Computed values

According to r²SCAN+rVV10, the reaction Ge-H* + GaMe3 → Ge-Me* + GaHMe2 (ligand's swap with surface hydrogen) on Ge(100)-2×1 with both atoms of every dimer capped by a single H (1.28 nm² slab cell) has a ZPE correction to the activation barrier, relative to the adsorbed state of 0.01 eV, a zero-point vibrational contribution to the energy of the activated complex, relative to the separated reactants of 0.06 eV, a zero-point vibrational contribution to ΔE_ads in the pre-reaction state of 0.05 eV and a ZPE(separated products) − ZPE(separated reactants) of 0.01 eV. At the r²SCAN+rVV10 level, the reaction O-H* + O-La(OH)2* → (O)2La(OH)* + H2O (condensation; following O-H* + LaCp3 → O-La(C5H5)2* + CpH and then O-La(C5H5)2* + H2O → O-La(C5H5)(OH)* + CpH and then O-La(C5H5)(OH)* + H2O → O-La(OH)2* + CpH; the grafted La is bonded to two O and three OH of the surface) on amorphous SiO2 with 4.1 OH per nm² (1.45 nm² cell) (remark: one patch of a glass that a learned potential made; other bonds change too) shows a zero-point correction to the activation barrier (from the start of the path) of -0.08 eV.